gaseous SiHMe2Cl, name: chlorodimethylsilane by CCSD(T)//ωB97X-D3(BJ) (remark: not checked against measurements) => vertical ionization energy 10.97 eV, adiabatic ionization energy 10.17 eV